Within rev-vdW-DF2, O3(ad) on an Ir(211) slab preloaded with 1.6 acac ligands per nm² (1.82 nm² cell, acac: acetylacetonate) (remark: includes a transfer of charge that depends on the cell, and is probably overstated; an adsorbed state may be short-lived; only a state on top of the layer, and a chemisorbed one may have been missed; it may split as it lands; the layer has a lower arrangement that the search missed; the search may have missed a lower arrangement of the layer) is found to have a longest O-O bond length within the adsorbate of 1.33 Å.